Calculated properties

compound, symmetry, system, method, result
BaRuO2N, P4/mmm, -, r2SCAN+rVV10, mass per unit volume 7.40 g/cm^3; cohesion energy 5.31 eV/atom; N(E_F) 0.429 per eV per atom
CeRhPt, Imma, -, DFT (r2SCAN), largest atomic magnetic moment 0.94 μ_B; magnetization 0.21 T; magnitude of the spin polarization at the Fermi level 49 %; energetic preference for ferromagnetism over the lowest-lying alternative ordering 8 meV per magnetic atom
Rb2Bi2(SeO3)3F2, Cm, -, DFT (r2SCAN), enthalpy of formation -1.51 eV/atom
Tm2Pd3PtSn2, R3m, -, DFT (PBE), enthalpy of formation -0.90 eV/atom
CaRhSi, P4/nmm, no spin, DFT (r2SCAN), mass per unit volume 4.85 g/cm^3; cohesion energy 4.96 eV/atom; N(E_F) 0.45 per eV per atom
La(AsF6)F2, C2/c, -, DFT (r2SCAN), V/N 18.4 Å^3/atom
SrGaSiH, P3m1, -, DFT (PBE), enthalpy of formation -0.42 eV/atom
In(OH)3, Cc, -, "PET-MAD, harmonic (on a structure that the potential relaxed and DFT didn't)", "frequency of the softest zone-centre optic mode with a machine-learning interatomic potential (negative when imaginary) 107 cm^-1; MLIP highest zone-center phonon frequency without the non-analytical correction 3673 cm^-1; minimum phonon frequency over cell-doubling q-points with a machine-learned interatomic potential (negative values denote imaginary frequencies) 64 cm^-1; largest imaginary phonon frequency from a machine-learning potential (given as negative, 0 if none) 0 cm^-1; upper limit of the phonon spectrum predicted by an ML potential 3677 cm^-1; average vibrational frequency calculated with a machine-learned force field 922 cm^-1"
LiMo3NS5, Cm, -, r2SCAN+rVV10, enthalpy of formation -0.98 eV/atom
Li2CoCl4, Cmmm, -, r2SCAN+rVV10, enthalpy of formation -1.67 eV/atom
YTaN2, P6_3/mmc, compare: mixture, PBE against the same mixture, ΔE_PBE vs. competing-phase mixture 1 meV/atom
Np2Pd2In, P4/mbm, -, DFT (r2SCAN), magnetic moment 0.00 μB/atom
NaZnPO4, Cmcm, -, DFT (PBEsol), mass per unit volume 3.71 g/cm^3
Li2Fe3SbO8, P6_3mc, -, PBEsol+DMFT at 600 K, magnetic-ion contribution to the states at the poorer edge of that gap 39 %
Hf3Ni2Si3, Cmcm, -, DFT (PBE), enthalpy of formation -0.87 eV/atom
RbMn4AsS3, I4mm, -, r2SCAN+rVV10, magnetic moment 0.00 μB/atom